First-principles data

CoCuF6Li in Cmmm
functional: r²SCAN+U
crystal density: 4.06 g/cc
formation energy with respect to competing phases: 22 meV atom⁻¹

K2HgMnF6 in Fm-3m
functional: r²SCAN
maximum local moment m_max: 4.05 μB
saturation magnetic polarisation Js: 0.00 T
magnetic energy difference ΔE = E_other − EFM (lowest-energy other order): -42 meV per magnetic atom

LiN2Nb in Fdd2
functional: r²SCAN+rVV10
crystal density: 5.27 g/cc
formation energy with respect to competing phases: -36 meV atom⁻¹
E_coh per atom: 5.68 eV atom⁻¹

AgAlF6Tl2 in Fm-3m
functional: HSE
theoretical band gap: 4.91 eV

KVWCl6 in P1
functional: r²SCAN+U+rVV10
maximum local moment m_max: 2.41 μB
saturation magnetic polarisation Js: 0.00 T
magnetic energy difference ΔE = E_other − EFM (lowest-energy other order): -153 meV per magnetic atom

BCdNi3 in Pm-3m
functional: r²SCAN
magnetic moment per atom: 0.00 Bohr magnetons per atom

SrGa2S4 in Cccm
functional: HSE
theoretical minimum vertical gap between the valence and conduction bands: 3.94 eV

ordered Cs0.4Rb0.4K0.2F in P42/m
functional: r²SCAN
crystal density: 4.02 g/cc
formation energy with respect to competing phases: 18 meV atom⁻¹
E_coh per atom: 3.67 eV atom⁻¹

Cl3HgV in P63/mmc
functional: r²SCAN+U
maximum local moment m_max: 1.78 μB
saturation magnetic polarisation Js: 0.00 T

MgMnSi2 in Pnma
functional: r²SCAN
crystal density: 3.91 g/cc
formation energy with respect to competing phases: 176 meV atom⁻¹
E_coh per atom: 3.63 eV atom⁻¹
N(EF): 0.20 per eV per atom

ScAsO4 (scandium orthoarsenate) in I41/a
functional: r²SCAN
crystal density: 4.93 g/cc
formation energy with respect to competing phases: 10 meV atom⁻¹
E_coh per atom: 5.51 eV atom⁻¹

C4N4Te4 in C2/m
functional: HSE06+D3
V/N: 18.1 Å^3/atom